| Compound | Space group | System | Functional | Calculated bandgap [eV] |
|---|---|---|---|---|
| ordered Ga0.5Al0.5P0.75Sb0.25 | R3m, no. 160 | sheared by +2.25% between the [0001] and [1-100] axes | r2SCAN | 0.43 |